| Formula | Space group | System | Theory | Remark | Result | expt. |
|---|---|---|---|---|---|---|
| Cu3AgCl4 | P-43m, no. 215 | - | GGA-PBE | - | longitudinal wave velocity of the polycrystalline aggregate 3.552 km/s; transverse elastic wave velocity in the polycrystal 1.351 km/s; θD^el 163.6 K | - |
| CdHgSSe | R3m, no. 160 | neutral Hg-site vacancy, cell size N_atoms = 28 | GGA-PBE | doubtful | total spin magnetic moment of the cell 0.457 μ_B; highest spin moment of any atom 0.044 μ_B | - |
| TaW2N3 | P-6m2, no. 187 | neutral N-site vacancy (next to 6 W), cell size N_atoms = 24 | GGA-PBE | - | average outward displacement of the defect's nearest neighbors -0.030 Å; maximum host-atom displacement 0.056 Å | - |
| AlBNP | Pmm2, no. 25 | C-for-N substitution, x_C = 25% | r²SCAN | - | DOS near EF (about ±0.4 eV) 0.122 states/eV per atom | - |
| MoTaO4 | P-42_1m, no. 113 | - | DFT-LDA | - | a-axis lattice constant 4.872 Å; unit cell dimension c 5.616 Å; ρ_calc 8.494 g/cc; ⟨dNN⟩ 1.975 Å; avg. distance from Ta to its 6 NNs 2.031 Å | - |
| LuLaTe6 | Amm2, no. 38 | - | PBE+D3 | - | DOS near EF (about ±0.2 eV) 0.240 states/eV per atom | - |
| CdCl2 | R-3m | sheet, 1 layer | PBE+D3(BJ) | - | average electron effective mass 0.47 m0 | - |
| BiSbSeTe2 | R3m, no. 160 | atomically thin sheet, 3 layers thick | optB88-vdW | doubtful | conduction band minimum below the vacuum level 3.51 eV | - |
| WMoSe4 | Pmmn, no. 59 | atomically thin sheet, 1-layer-thick film | r2SCAN+D3(BJ)-ATM | - | E_form -0.63 eV atom⁻¹ | - |
| Ta2NbMoC3 | Pm | - | PET-OMat-S (machine-learned potential) | - | incompressibility 265 GPa | - |
| Y2AlSi2 | C2/m, no. 12 | Ga-for-Si substitution, 1 out of 14 | GGA-PBE | - | ΔE_sub 0.47 eV | - |
| wurtzite aluminium nitride | P6_3mc, no. 186 | Zn-for-Al substitution, x_Zn = 5.56% | GGA-PBEsol | - | total spin magnetic moment of the cell 0.926 μ_B; highest spin moment of any atom 0.081 μ_B | - |
| marcasite-type FeSe2 | Pnnm | (100) surface, 9.4 Å film | MACE-MPA-0 (machine-learned potential) | - | specific surface energy 1.16 J/m^2 | - |
| rock-salt AgCl | Fm-3m | (001) surface, 5.6 Å film | PBE0@PBE | - | conduction band minimum below the vacuum level 3.75 eV | AgCl (Fm-3m): electron affinity 3 eV |
| IrCo3Si4 | R3, no. 146 | neutral Si-site vacancy (next to 6 Co, 1 Ir and 6 Si), 32-atom cell, μi = μi(pure element) | PET-OMat-S (machine-learned potential) | - | ΔEf 1.65 eV | - |
| Zr2AlN | P6_3/mmc, no. 194 | neutral Al-on-N antisite, cell size N_atoms = 32 | GGA-PBEsol | - | average outward displacement of the defect's nearest neighbors 0.204 Å; maximum host-atom displacement 0.206 Å | - |